{"formula": "BaCa3Pd", "sg": "I4mm", "xc": "PET-OMat-S (machine-learned potential)", "remark": "without LO-TO splitting", "top optical phonon [cm⁻¹]": 183}
{"formula": "NbMoRuC", "sg": "No. 187", "xc": "PET-OMAD-S (machine-learned potential)", "remark": "without LO-TO splitting", "top optical phonon [cm⁻¹]": 671}
{"formula": "Nb2PtNi", "sg": "No. 123", "xc": "HSE06", "remark": "without LO-TO splitting", "top optical phonon [cm⁻¹]": 276}
{"formula": "Be2HgZnTe4", "sg": "No. 156", "xc": "SevenNet-0 (machine-learned potential)", "remark": "without LO-TO splitting", "top optical phonon [cm⁻¹]": 450}
{"formula": "CsLi2AsBr6", "sg": "R-3", "xc": "r2SCAN+D3(BJ)", "remark": "without LO-TO splitting", "top optical phonon [cm⁻¹]": 292}
{"formula": "RbY2TlS4", "sg": "P-6m2", "xc": "PET-OMat-S (machine-learned potential)", "remark": "without LO-TO splitting", "top optical phonon [cm⁻¹]": 298}
{"formula": "ordered SnTe0.75Se0.25", "sg": "No. 5", "xc": "r2SCAN", "remark": "without LO-TO splitting", "top optical phonon [cm⁻¹]": 123}
{"formula": "Mg5S4Te", "sg": "I-4m2", "xc": "LDA", "remark": "without LO-TO splitting", "top optical phonon [cm⁻¹]": 387}